DFT results

With r²SCAN, we obtain for the Ni-Cu compound NiCu$_{2}$ in I4/mmm a cell volume per atom of 11.0 Å3/atom.

With r2SCAN+rVV10, we obtain for YHBr$_{2}$ in P6$_{3}$/mmc a density ρ of 4.70 g/cm^3, a formation energy with respect to competing phases of -60 meV/atom and a cohesive energy of 4.17 eV per atom.

With r2SCAN+rVV10, we obtain for CoAlSi (cobalt aluminum silicide) in F$\bar{4}$3m a centroid of the occupied cobalt d states of -1.84 eV.

With GGA-PBE, we obtain for Na$_{2}$Be$_{5}$As$_{4}$ (sodium beryllium arsenide) in Cm a formation enthalpy of -0.21 eV per atom.

With derived from the filling of voids (a learned potential's choice of filling), we obtain for Cr$_{2}$O$_{3}$(AsO$_{4}$) in P2$_{1}$ a theoretical specific capacity for lithium insertion of 90 mAh/g.

Calculations on MoSeBr$_{3}$ in C2/m with r2SCAN+rVV10 yield a formation enthalpy of -0.60 eV per atom.

With an optimally tuned hybrid, we obtain for LiAlSi$_{4}$O$_{10}$ in P2 a calculated E$_{gap}$ of 9.78 eV.

Calculations on Ba$_{7}$O$_{4}$I$_{6}$ in C2/m with HSE yield a calculated smallest direct gap of 2.56 eV.